Calculated properties

Compound	Symmetry	Case	Theory	Work function [eV]
SrMoN2	P63/mmc	(11-21) surface	r²SCAN	2.16
PtTe4	P2/m	(10-2) surface	r2SCAN+rVV10	4.97
Rh2Ge3Te3 (100) surface	P-1, No. 2	-	r2SCAN+rVV10	4.74
AlBeCo2 (311) surface	Fm-3m, No. 225	ISPIN = 1	r²SCAN	4.32
Mn5Si3-type Zr5Si3 (0001) surface	-	-	r²SCAN	3.24
ZrGeSi	Cmcm	(021) surface	GGA-PBEsol	4.71
Al3Ni (111) surface	C2/m, No. 12	ISPIN = 1	r²SCAN	4.21
MgRhIn	F-43m	(110) surface	GGA-PBEsol	4.03
CoFe2 (01-13) surface	P-3m1, No. 164	-	r²SCAN	4.92
Fe4Pd4B	I4/mmm	(211) surface	r²SCAN	4.52
CoNb5 (110) surface	Cmmm, No. 65	ISPIN = 1	r²SCAN	4.18
RuSi	Pnma	(011) surface	r²SCAN	4.68